With DFT-PBEsol, we obtain for a (001)-oriented surface of Pt2Mo-type VNi$_2$ (t$_{film}$ = 14.8 Å) (remark: doubtful: it includes the strain energy of another functional's geometry) a surface formation energy of 3.11 J/m2.